Relaxed structures from a DFT study of these cases:
- the F-O pair (F off-centre on a vacant Ir site and O off-centre on a vacant Ir site) in Ir (Fm-3m); 108-site supercell
- F off-centre on a vacant Ir site in Ir (Fm-3m); 108-site supercell
- O off-centre on a vacant Ir site in Ir (Fm-3m); 108-site supercell

They can include metastable forms, forms that only their symmetry keeps from distorting, and reference structures, such as a clean host or a free molecule. Many lattices were held, and may come from another functional. Learned potentials proposed many of the starting structures, and made any amorphous part.

A supercell with F in place of Ir and O in place of Ir (1 F, 106 Ir and 1 O atoms), relaxed in r2SCAN:
108
Lattice="0 -11.5579 0 -11.5579 0 0 0 0 -11.5579" pbc="T T T"
Ir -1.941 -1.94 -11.552
Ir -11.509 -0.062 -11.553
Ir -7.707 -0.001 -11.553
Ir -3.872 -0.011 -11.552
Ir -9.652 -9.634 -11.534
O -1.233 -10.875 -10.336
Ir -1.986 -7.656 -9.658
Ir -9.642 -11.553 -9.609
Ir -7.727 -9.634 -9.632
Ir -3.858 -9.631 -9.62
Ir -9.615 -7.701 -9.64
Ir -5.785 -7.704 -9.635
Ir -11.557 -5.801 -9.638
Ir -7.697 -5.772 -9.634
Ir -3.85 -5.781 -9.633
Ir -9.626 -3.854 -9.635
Ir -5.781 -3.851 -9.633
Ir -1.927 -3.827 -9.632
Ir -11.554 -1.927 -9.612
Ir -7.704 -1.927 -9.63
Ir -3.824 -1.898 -9.634
Ir -5.759 -0.006 -9.631
F -0.336 -9.304 -9.05
Ir -1.989 -9.666 -7.659
Ir -9.596 -9.644 -7.694
Ir -5.781 -9.631 -7.706
Ir -11.516 -7.665 -7.669
Ir -7.705 -7.702 -7.704
Ir -3.864 -7.695 -7.7
Ir -9.621 -5.77 -7.706
Ir -5.78 -5.775 -7.703
Ir -1.932 -5.771 -7.701
Ir -11.554 -3.853 -7.707
Ir -7.702 -3.86 -7.699
Ir -3.85 -3.847 -7.711
Ir -9.621 -1.935 -7.701
Ir -5.77 -1.927 -7.707
Ir -1.924 -1.899 -7.737
Ir -11.537 -0.05 -7.677
Ir -7.7 -0.005 -7.703
Ir -3.831 -0.005 -7.74
Ir -11.551 -9.634 -5.801
Ir -7.708 -9.63 -5.78
Ir -3.834 -9.633 -5.802
Ir -9.621 -7.708 -5.763
Ir -5.777 -7.709 -5.774
Ir -1.929 -7.703 -5.772
Ir -11.555 -5.804 -5.8
Ir -7.699 -5.779 -5.778
Ir -3.856 -5.771 -5.774
Ir -9.631 -3.855 -5.77
Ir -5.775 -3.848 -5.783
Ir -1.92 -3.842 -5.788
Ir -7.699 -1.931 -5.777
Ir -3.851 -1.932 -5.782
Ir -0.001 -1.926 -5.783
Ir -9.629 -0.001 -5.772
Ir -5.765 0 -5.784
Ir -1.927 -0.015 -5.789
Ir -3.859 -11.554 -3.854
Ir -5.794 -9.627 -3.852
Ir -1.924 -9.634 -3.851
Ir -7.707 -7.702 -3.853
Ir -3.855 -7.704 -3.858
Ir -9.633 -5.773 -3.851
Ir -5.78 -5.78 -3.852
Ir -1.921 -5.76 -3.873
Ir -7.704 -3.853 -3.85
Ir -3.855 -3.854 -3.855
Ir -11.555 -3.85 -3.854
Ir -9.624 -1.93 -3.851
Ir -5.781 -1.93 -3.853
Ir -1.927 -1.926 -3.854
Ir -7.685 -0.003 -3.866
Ir -9.63 -9.639 -3.842
Ir -0.003 -7.709 -3.845
Ir 0.001 -0.002 -3.848
Ir -5.778 -11.556 -1.929
Ir -11.55 -9.624 -1.917
Ir -7.718 -9.637 -1.92
Ir -3.852 -9.632 -1.931
Ir -9.633 -7.704 -1.923
Ir -5.784 -7.703 -1.93
Ir -1.927 -7.707 -1.926
Ir -7.706 -5.783 -1.924
Ir -3.853 -5.778 -1.939
Ir -0.008 -5.783 -1.929
Ir -9.631 -3.857 -1.93
Ir -5.781 -3.853 -1.925
Ir -1.925 -3.851 -1.928
Ir -7.705 -1.924 -1.929
Ir -3.852 -1.928 -1.929
Ir -0.001 -1.915 -1.918
Ir -9.633 0 -1.92
Ir -1.939 -0.01 -1.916
Ir -5.784 -9.63 -0.006
Ir -2 -9.592 -0.013
Ir -7.717 -7.71 0
Ir -3.864 -7.706 -0.012
Ir -0.001 -7.711 -0.003
Ir -9.636 -5.782 -0.001
Ir -5.781 -5.776 -0.01
Ir -1.926 -5.768 -0.008
Ir -7.703 -3.851 -0.008
Ir -11.555 -3.85 -0.004
Ir -3.86 -3.847 -0.001
Ir -9.629 -1.926 0.001
Ir -5.776 -1.931 0.001

A supercell with F in place of Ir and O in place of Ir (1 F, 106 Ir and 1 O atoms), relaxed in r2SCAN:
108
Lattice="0 -11.5579 0 -11.5579 0 0 0 0 -11.5579" pbc="T T T"
Ir -9.579 -9.582 -11.536
Ir -9.623 -1.929 -11.543
Ir -0.049 -0.052 -11.536
Ir -7.703 -0.009 -11.543
O -10.447 -10.743 -10.252
Ir -1.968 -7.663 -9.681
Ir -7.707 -9.631 -9.613
Ir -3.831 -9.634 -9.637
Ir -9.595 -7.687 -9.62
Ir -5.778 -7.706 -9.635
Ir -11.555 -5.8 -9.637
Ir -7.696 -5.771 -9.631
Ir -3.847 -5.784 -9.636
Ir -5.78 -3.851 -9.635
Ir -1.926 -3.853 -9.635
Ir -9.627 -3.827 -9.632
Ir -7.738 -1.894 -9.632
Ir -3.861 -1.935 -9.631
Ir 0 -1.924 -9.613
Ir -5.804 -0.005 -9.632
Ir -1.945 -0.036 -9.62
F -0.357 -9.275 -9.14
Ir -1.974 -9.68 -7.667
Ir -9.582 -9.634 -7.683
Ir -5.779 -9.631 -7.707
Ir -11.51 -7.658 -7.667
Ir -7.695 -7.695 -7.7
Ir -3.853 -7.702 -7.704
Ir -9.618 -5.761 -7.704
Ir -5.771 -5.776 -7.704
Ir -1.93 -5.778 -7.704
Ir -3.856 -3.86 -7.704
Ir 0 -3.852 -7.707
Ir -7.704 -3.85 -7.706
Ir -9.632 -1.898 -7.739
Ir -5.782 -1.927 -7.706
Ir -1.936 -1.937 -7.7
Ir -11.556 -0.05 -7.683
Ir -7.734 0.001 -7.739
Ir -3.871 -0.013 -7.704
Ir -11.556 -9.634 -5.807
Ir -7.706 -9.632 -5.783
Ir -3.83 -9.632 -5.798
Ir -9.621 -7.711 -5.767
Ir -5.773 -7.709 -5.773
Ir -1.926 -7.705 -5.775
Ir -7.695 -5.774 -5.773
Ir -3.852 -5.779 -5.778
Ir 0 -5.802 -5.798
Ir -1.923 -3.858 -5.773
Ir -9.631 -3.838 -5.784
Ir -5.782 -3.85 -5.782
Ir -7.705 -1.927 -5.786
Ir -3.858 -1.936 -5.773
Ir 0.001 -1.926 -5.783
Ir -9.626 -0.005 -5.799
Ir -5.793 -0.001 -5.784
Ir -1.921 -0.01 -5.767
Ir -5.779 -9.629 -3.858
Ir -7.705 -7.7 -3.855
Ir -3.854 -7.709 -3.856
Ir -9.631 -5.761 -3.866
Ir -5.778 -5.78 -3.851
Ir -1.923 -5.778 -3.856
Ir -7.701 -3.853 -3.853
Ir -3.851 -3.854 -3.851
Ir -0.003 -3.852 -3.858
Ir -5.778 -1.931 -3.853
Ir -1.932 -1.927 -3.855
Ir -3.871 0 -3.866
Ir -9.629 -9.636 -3.848
Ir -1.922 -9.636 -3.845
Ir -11.553 -7.71 -3.845
Ir -9.632 -1.929 -3.849
Ir -11.553 -0.003 -3.848
Ir -7.702 0 -3.849
Ir -5.784 -11.556 -1.929
Ir -7.72 -9.633 -1.913
Ir -3.851 -9.637 -1.931
Ir -0.007 -9.624 -1.915
Ir -9.633 -7.711 -1.919
Ir -5.774 -7.705 -1.929
Ir -1.928 -7.704 -1.928
Ir -11.553 -5.78 -1.931
Ir -7.705 -5.781 -1.934
Ir -3.853 -5.779 -1.93
Ir -5.78 -3.852 -1.925
Ir -1.927 -3.858 -1.929
Ir -9.634 -3.848 -1.929
Ir -11.557 -1.912 -1.913
Ir -7.706 -1.925 -1.924
Ir -3.851 -1.927 -1.934
Ir -9.623 -0.008 -1.909
Ir -1.921 0.001 -1.919
Ir -5.782 -9.632 -0.006
Ir -1.933 -9.634 -0.011
Ir -11.555 -7.698 -0.011
Ir -7.705 -7.703 -0.002
Ir -3.86 -7.71 -0.012
Ir -9.629 -5.773 -0.001
Ir -5.782 -5.775 -0.009
Ir -1.921 -5.772 -0.012
Ir -7.702 -3.846 -0.001
Ir -3.856 -3.85 -0.009
Ir 0 -3.849 -0.006
Ir -5.785 -1.93 -0.001
Ir -1.928 -1.927 -0.002
Ir -3.859 -0.003 -0.001

A supercell with F in place of Ir and O in place of Ir (1 F, 106 Ir and 1 O atoms), relaxed in r2SCAN:
108
Lattice="0 -11.5579 0 -11.5579 0 0 0 0 -11.5579" pbc="T T T"
Ir -7.707 -11.551 -11.551
Ir -9.63 -1.921 -11.556
Ir -3.846 -11.525 -11.525
Ir -0.01 -11.526 -11.526
Ir -9.656 -9.625 -11.534
Ir -5.755 -9.628 -11.533
Ir -1.912 -7.638 -9.811
Ir -1.937 -0.059 -9.652
Ir -9.656 -11.534 -9.625
Ir -5.755 -11.533 -9.628
Ir -7.708 -9.634 -9.634
Ir -9.612 -7.701 -9.639
Ir -5.796 -7.709 -9.647
Ir -11.55 -5.795 -9.642
Ir -7.706 -5.778 -9.629
Ir -3.847 -5.799 -9.65
Ir -1.926 -3.852 -9.634
Ir -9.615 -3.832 -9.632
Ir -5.788 -3.844 -9.632
Ir -11.553 -1.904 -9.634
Ir -7.703 -1.906 -9.626
Ir -3.856 -1.905 -9.634
F -0.466 -9.227 -9.227
O -3.132 -8.965 -8.965
Ir -9.612 -9.639 -7.701
Ir -5.796 -9.647 -7.709
Ir -11.495 -7.657 -7.657
Ir -7.706 -7.703 -7.703
Ir -3.957 -7.67 -7.67
Ir -9.626 -5.763 -7.712
Ir -5.781 -5.77 -7.71
Ir -1.927 -5.784 -7.708
Ir -7.705 -3.857 -7.698
Ir -3.853 -3.856 -7.711
Ir 0.001 -3.858 -7.713
Ir -9.634 -1.926 -7.7
Ir -5.779 -1.927 -7.7
Ir -1.927 -1.934 -7.7
Ir -11.544 -0.029 -7.697
Ir -7.707 -0.001 -7.703
Ir -3.877 -0.027 -7.709
Ir -1.912 -9.811 -7.638
Ir -11.55 -9.642 -5.795
Ir -7.706 -9.629 -5.778
Ir -3.847 -9.65 -5.799
Ir -9.626 -7.712 -5.763
Ir -5.781 -7.71 -5.77
Ir -1.927 -7.708 -5.784
Ir -7.704 -5.778 -5.778
Ir -3.853 -5.78 -5.78
Ir 0 -5.794 -5.794
Ir -9.63 -3.852 -5.773
Ir -5.78 -3.852 -5.773
Ir -1.927 -3.864 -5.78
Ir -7.706 -1.928 -5.786
Ir -3.853 -1.939 -5.774
Ir 0.001 -1.938 -5.775
Ir -9.625 -0.003 -5.768
Ir -5.785 -0.005 -5.769
Ir -1.926 -0.03 -5.741
Ir -1.926 -9.634 -3.852
Ir -7.705 -7.698 -3.857
Ir -3.853 -7.711 -3.856
Ir 0.001 -7.713 -3.858
Ir -9.63 -5.773 -3.852
Ir -5.78 -5.773 -3.852
Ir -1.927 -5.78 -3.864
Ir -7.705 -3.851 -3.851
Ir -1.924 -1.936 -3.852
Ir -9.615 -9.632 -3.832
Ir -5.788 -9.632 -3.844
Ir -3.853 -3.838 -3.838
Ir 0 -3.847 -3.847
Ir -9.628 -1.931 -3.849
Ir -5.784 -1.931 -3.848
Ir -11.548 -0.006 -3.844
Ir -7.705 -0.006 -3.845
Ir -3.86 -0.007 -3.847
Ir -9.63 -11.556 -1.921
Ir -11.553 -9.634 -1.904
Ir -7.703 -9.626 -1.906
Ir -3.856 -9.634 -1.905
Ir -9.634 -7.7 -1.926
Ir -5.779 -7.7 -1.927
Ir -1.927 -7.7 -1.934
Ir -7.706 -5.786 -1.928
Ir -3.853 -5.774 -1.939
Ir 0.001 -5.775 -1.938
Ir -1.924 -3.852 -1.936
Ir -9.628 -3.849 -1.931
Ir -5.784 -3.848 -1.931
Ir -7.706 -1.916 -1.916
Ir -3.849 -1.916 -1.916
Ir -0.002 -1.916 -1.916
Ir -5.78 0.001 -1.923
Ir -1.925 -0.005 -1.928
Ir -1.937 -9.652 -0.059
Ir -11.544 -7.697 -0.029
Ir -7.707 -7.703 -0.001
Ir -3.877 -7.709 -0.027
Ir -9.625 -5.768 -0.003
Ir -5.785 -5.769 -0.005
Ir -1.926 -5.741 -0.03
Ir -11.548 -3.844 -0.006
Ir -7.705 -3.845 -0.006
Ir -3.86 -3.847 -0.007
Ir -5.78 -1.923 0.001
Ir -1.925 -1.928 -0.005

A supercell with F in place of Ir and O in place of Ir (1 F, 106 Ir and 1 O atoms), relaxed in r2SCAN:
108
Lattice="0 -11.5579 0 -11.5579 0 0 0 0 -11.5579" pbc="T T T"
Ir -7.709 -11.556 -11.556
Ir -9.632 -1.922 -11.556
Ir -11.553 -11.549 -11.549
Ir -9.65 -9.627 -11.532
Ir -3.724 -9.681 -9.681
Ir -5.821 -7.6 -9.671
Ir -9.65 -11.532 -9.627
Ir -7.733 -9.635 -9.635
Ir -9.628 -7.708 -9.634
Ir -1.944 -7.673 -9.628
Ir -11.553 -5.803 -9.637
Ir -7.718 -5.774 -9.629
Ir -3.81 -5.787 -9.63
Ir -9.627 -3.85 -9.638
Ir -1.922 -3.854 -9.635
Ir -5.784 -3.846 -9.632
Ir -11.553 -1.904 -9.639
Ir -7.714 -1.91 -9.626
Ir -3.847 -1.925 -9.63
Ir -5.784 -0.003 -9.633
Ir -1.925 -0.035 -9.645
F -0.412 -9.354 -9.354
O -4.511 -8.379 -8.379
Ir -9.628 -9.634 -7.708
Ir -1.944 -9.628 -7.673
Ir -11.545 -7.661 -7.661
Ir -7.698 -7.692 -7.692
Ir -9.628 -5.766 -7.705
Ir -5.769 -5.763 -7.696
Ir -1.956 -5.799 -7.701
Ir -3.853 -3.875 -7.705
Ir -0.008 -3.862 -7.71
Ir -7.707 -3.847 -7.703
Ir -9.648 -1.942 -7.709
Ir -5.773 -1.927 -7.703
Ir -1.92 -1.931 -7.705
Ir -11.546 -0.018 -7.699
Ir -7.71 -0.001 -7.705
Ir -3.849 0 -7.694
Ir -5.821 -9.671 -7.6
Ir -11.553 -9.637 -5.803
Ir -7.718 -9.629 -5.774
Ir -3.81 -9.63 -5.787
Ir -9.628 -7.705 -5.766
Ir -5.769 -7.696 -5.763
Ir -1.956 -7.701 -5.799
Ir -7.702 -5.776 -5.776
Ir -3.859 -5.804 -5.804
Ir -0.005 -5.793 -5.793
Ir -5.781 -3.853 -5.779
Ir -1.927 -3.86 -5.78
Ir -9.631 -3.848 -5.769
Ir -11.557 -1.927 -5.78
Ir -7.71 -1.928 -5.78
Ir -3.851 -1.936 -5.775
Ir -9.632 -0.006 -5.774
Ir -5.78 -0.007 -5.767
Ir -1.92 -0.011 -5.769
Ir -9.627 -9.638 -3.85
Ir -1.922 -9.635 -3.854
Ir -3.853 -7.705 -3.875
Ir -0.008 -7.71 -3.862
Ir -5.781 -5.779 -3.853
Ir -1.927 -5.78 -3.86
Ir -7.698 -3.851 -3.851
Ir -3.857 -3.864 -3.864
Ir -0.003 -3.854 -3.854
Ir -5.785 -1.925 -3.851
Ir -1.925 -1.931 -3.852
Ir -11.555 0.001 -3.851
Ir -3.858 -0.003 -3.854
Ir -5.784 -9.632 -3.846
Ir -7.707 -7.703 -3.847
Ir -9.631 -5.769 -3.848
Ir -9.629 -1.931 -3.85
Ir -7.703 -0.003 -3.845
Ir -9.632 -11.556 -1.922
Ir -11.553 -9.639 -1.904
Ir -7.714 -9.626 -1.91
Ir -3.847 -9.63 -1.925
Ir -9.648 -7.709 -1.942
Ir -5.773 -7.703 -1.927
Ir -1.92 -7.705 -1.931
Ir -11.557 -5.78 -1.927
Ir -7.71 -5.78 -1.928
Ir -3.851 -5.775 -1.936
Ir -5.785 -3.851 -1.925
Ir -1.925 -3.852 -1.931
Ir -9.629 -3.85 -1.931
Ir -11.553 -1.921 -1.921
Ir -7.707 -1.921 -1.921
Ir -3.852 -1.946 -1.946
Ir -5.775 -0.002 -1.923
Ir -1.925 -0.01 -1.931
Ir -5.784 -9.633 -0.003
Ir -1.925 -9.645 -0.035
Ir -11.546 -7.699 -0.018
Ir -7.71 -7.705 -0.001
Ir -3.849 -7.694 0
Ir -9.632 -5.774 -0.006
Ir -5.78 -5.767 -0.007
Ir -1.92 -5.769 -0.011
Ir -11.555 -3.851 0.001
Ir -3.858 -3.854 -0.003
Ir -7.703 -3.845 -0.003
Ir -5.775 -1.923 -0.002
Ir -1.925 -1.931 -0.01
Ir -3.858 -0.006 -0.006

A supercell with F in place of Ir and O in place of Ir (1 F, 106 Ir and 1 O atoms), relaxed in r2SCAN:
108
Lattice="0 -11.5579 0 -11.5579 0 0 0 0 -11.5579" pbc="T T T"
Ir -5.778 -9.631 -11.554
Ir -9.629 -5.79 -11.555
Ir -9.627 -9.627 -11.547
Ir -11.554 -7.706 -11.545
Ir -3.828 -0.001 -11.528
F -0.759 -10.373 -10.181
Ir -11.503 -1.97 -9.724
Ir -5.758 -11.554 -9.631
Ir -9.608 -11.55 -9.631
Ir -7.723 -9.626 -9.629
Ir -3.832 -9.64 -9.614
Ir -9.661 -7.737 -9.633
Ir -5.779 -7.707 -9.628
Ir -1.932 -7.704 -9.616
Ir -7.691 -5.795 -9.634
Ir -3.86 -5.777 -9.633
Ir -0.003 -5.804 -9.63
Ir -9.623 -3.863 -9.631
Ir -5.789 -3.864 -9.636
Ir -1.939 -3.847 -9.641
Ir -7.699 -1.926 -9.632
Ir -3.865 -1.92 -9.643
O -1.239 -0.661 -8.939
Ir -3.868 -11.542 -7.714
Ir -9.652 -9.628 -7.734
Ir -5.782 -9.627 -7.699
Ir -1.948 -9.596 -7.679
Ir -7.716 -7.704 -7.705
Ir -3.862 -7.698 -7.701
Ir -0.003 -7.731 -7.735
Ir -9.634 -5.781 -7.715
Ir -5.786 -5.771 -7.695
Ir -1.93 -5.779 -7.705
Ir -11.554 -3.857 -7.699
Ir -7.708 -3.856 -7.705
Ir -3.864 -3.86 -7.705
Ir -2.028 -1.967 -7.662
Ir -9.626 -1.93 -7.701
Ir -5.778 -1.931 -7.703
Ir -7.703 -0.001 -7.702
Ir -11.498 -11.452 -7.646
Ir -1.941 -11.547 -5.786
Ir -11.554 -9.621 -5.791
Ir -7.716 -9.63 -5.783
Ir -3.855 -9.629 -5.776
Ir -9.632 -7.7 -5.78
Ir -5.784 -7.702 -5.778
Ir -1.925 -7.703 -5.777
Ir -7.71 -5.782 -5.782
Ir -3.852 -5.78 -5.769
Ir -0.006 -5.789 -5.792
Ir -9.631 -3.858 -5.775
Ir -5.784 -3.853 -5.777
Ir -1.928 -3.85 -5.776
Ir -11.553 -1.925 -5.776
Ir -7.709 -1.92 -5.776
Ir -3.857 -1.924 -5.766
Ir -9.623 -0.002 -5.77
Ir -5.773 -0.002 -5.778
Ir -0.002 -11.554 -3.85
Ir -9.626 -9.631 -3.851
Ir -5.793 -9.627 -3.86
Ir -11.555 -7.704 -3.854
Ir -7.704 -7.701 -3.851
Ir -9.63 -5.778 -3.853
Ir -5.782 -5.778 -3.852
Ir -7.705 -3.853 -3.853
Ir -0.005 -3.865 -3.871
Ir -9.629 -1.928 -3.858
Ir -5.778 -1.932 -3.855
Ir -3.856 -11.553 -3.843
Ir -1.924 -9.629 -3.847
Ir -3.861 -7.701 -3.849
Ir -1.928 -5.788 -3.845
Ir -3.853 -3.858 -3.849
Ir -1.923 -1.923 -3.847
Ir -7.679 -0.005 -3.842
Ir -9.619 -11.554 -1.942
Ir -5.765 -11.555 -1.917
Ir -11.552 -9.625 -1.899
Ir -7.704 -9.632 -1.926
Ir -3.846 -9.634 -1.918
Ir -9.634 -7.703 -1.926
Ir -5.782 -7.707 -1.93
Ir -1.921 -7.704 -1.928
Ir -7.706 -5.781 -1.922
Ir -3.854 -5.776 -1.934
Ir 0.001 -5.78 -1.923
Ir -9.629 -3.859 -1.938
Ir -1.919 -3.853 -1.93
Ir -5.78 -3.848 -1.925
Ir -7.7 -1.931 -1.93
Ir -3.851 -1.926 -1.925
Ir 0.001 -1.925 -1.926
Ir -1.93 -0.001 -1.901
Ir -11.457 -0.061 -0.052
Ir -2.009 -9.544 -0.02
Ir -7.71 -7.705 0
Ir -3.869 -7.692 0.001
Ir -5.781 -5.782 -0.011
Ir -1.929 -5.78 -0.002
Ir -11.556 -3.867 -0.006
Ir -7.704 -3.855 -0.007
Ir -3.854 -3.849 -0.004
Ir -9.608 -1.94 -0.006
Ir -5.769 -1.924 0
Ir -1.938 -1.924 -0.014
Ir -7.697 -0.002 -0.006

A supercell with F in place of Ir and O in place of Ir (1 F, 106 Ir and 1 O atoms), relaxed in r2SCAN:
108
Lattice="0 -11.5579 0 -11.5579 0 0 0 0 -11.5579" pbc="T T T"
Ir -11.503 -7.682 -11.552
Ir -5.773 -5.78 -11.557
Ir -11.556 -3.847 -11.554
Ir -3.849 -3.848 -11.555
Ir -5.78 -1.93 -11.555
Ir -5.774 -9.643 -11.544
Ir -3.89 -7.672 -11.452
Ir -1.915 -5.792 -11.547
Ir -3.857 -0.017 -11.542
F -0.92 -10.034 -10.552
Ir -2.001 -11.555 -9.566
Ir -9.651 -11.531 -9.634
Ir -7.73 -9.631 -9.628
Ir -3.869 -9.635 -9.589
Ir -9.658 -7.737 -9.634
Ir -5.793 -7.701 -9.621
Ir -1.921 -7.682 -9.576
Ir -11.551 -5.801 -9.625
Ir -7.723 -5.784 -9.632
Ir -3.848 -5.773 -9.625
Ir -5.793 -3.858 -9.631
Ir -9.63 -3.847 -9.633
Ir -1.923 -3.847 -9.63
Ir -7.716 -1.924 -9.633
Ir -3.848 -1.922 -9.633
Ir 0.001 -1.893 -9.631
Ir -5.787 -0.004 -9.624
Ir -0.002 -11.531 -7.724
Ir -9.668 -9.629 -7.742
Ir -5.795 -9.631 -7.692
Ir -1.926 -9.621 -7.707
Ir -7.708 -7.703 -7.704
Ir -3.865 -7.7 -7.694
Ir -0.002 -7.737 -7.732
Ir -9.632 -5.785 -7.706
Ir -5.786 -5.772 -7.698
Ir -1.927 -5.775 -7.701
Ir -7.706 -3.851 -7.703
Ir -3.862 -3.855 -7.703
Ir -0.001 -3.847 -7.704
Ir -9.637 -1.92 -7.711
Ir -5.781 -1.935 -7.702
Ir -1.926 -1.917 -7.715
Ir -7.718 0 -7.705
Ir -3.868 -0.002 -7.689
Ir -11.554 -9.631 -5.804
Ir -7.721 -9.633 -5.795
Ir -3.853 -9.633 -5.775
Ir -9.631 -7.703 -5.782
Ir -5.781 -7.706 -5.767
Ir -1.929 -7.705 -5.779
Ir -7.708 -5.782 -5.782
Ir -3.846 -5.775 -5.768
Ir 0 -5.784 -5.797
Ir -9.629 -3.851 -5.78
Ir -5.779 -3.853 -5.777
Ir -1.931 -3.843 -5.79
Ir -7.709 -1.924 -5.782
Ir -3.856 -1.931 -5.77
Ir -0.001 -1.924 -5.789
Ir -9.632 0 -5.792
Ir -5.783 -0.008 -5.783
Ir -1.927 -0.005 -5.78
Ir -9.619 -9.631 -3.869
Ir -5.785 -9.636 -3.858
Ir -11.547 -7.701 -3.867
Ir -7.693 -7.706 -3.855
Ir -3.855 -7.705 -3.85
Ir -9.624 -5.772 -3.86
Ir -5.777 -5.779 -3.85
Ir -7.703 -3.853 -3.853
Ir -3.848 -3.859 -3.852
Ir 0.001 -3.858 -3.867
Ir -9.629 -1.935 -3.855
Ir -5.78 -1.93 -3.853
Ir -1.923 -1.93 -3.854
Ir -11.551 -0.004 -3.861
Ir -7.709 -0.008 -3.857
Ir -3.851 -0.007 -3.856
Ir -1.912 -9.643 -3.848
Ir -1.925 -5.78 -3.847
Ir -3.88 -9.732 -1.953
Ir -1.82 -7.672 -1.964
Ir -11.515 -9.635 -1.943
Ir -7.701 -9.633 -1.927
Ir -9.621 -7.7 -1.938
Ir -5.777 -7.705 -1.928
Ir -11.552 -5.773 -1.922
Ir -7.695 -5.775 -1.92
Ir -3.849 -5.778 -1.923
Ir -9.63 -3.855 -1.935
Ir -5.778 -3.859 -1.921
Ir -1.924 -3.848 -1.922
Ir -7.696 -1.931 -1.929
Ir -3.853 -1.927 -1.927
Ir -0.001 -1.922 -1.922
Ir -9.616 -0.002 -1.942
Ir -5.782 -0.007 -1.925
Ir -1.911 -0.017 -1.931
O -2.567 -8.97 -0.64
Ir -11.493 -11.555 -0.075
Ir -9.634 -9.621 0
Ir -7.705 -7.705 -0.003
Ir -9.628 -5.775 0
Ir -7.716 -3.843 -0.005
Ir -9.641 -1.917 0
Ir -1.927 -1.9 -0.001
Ir -7.706 -0.005 -0.001
